First-principles data

Within hybrid DFT (HSE06), Si on Ga's site next to interstitial N in wurtzite GaN (P63mc) (charge +1, spin 1/2, about Cs symmetry, nucleus: Ga with 4 N at 1.91 to 1.94 Å, 2.6 Å from the atom with the most spin) (remark: the isotropic part lacks core polarization) is found to have a ⁶⁹Ga isotropic hyperfine coupling of 109 MHz and an axial hyperfine coupling constant b of ⁶⁹Ga (with A∥ = a + 2b) of 16.8 MHz.